[r2SCAN+rVV10] a-TiO2, reaction Ti-O + NH3 → Ti-NH2 + H-O of one molecule with one Ti-O bond, at one 1.92 Å bond picked as typical, with the attacked Ti bonded to 6 O, and the leaving O to 3 Ti at angles of 97° and 155° to the bond, in the product (remark: a learned potential made the glass; other bonds change too; the attacked bond doesn't fully break): Bader effective charge of the Ti being attacked = 2.31 e, AIM charge on the departing oxygen atom = -1.23 e, Bader effective charge of the N atom originating from the molecule = -1.34 e, Bader charge on the transferred H atom = 0.66 e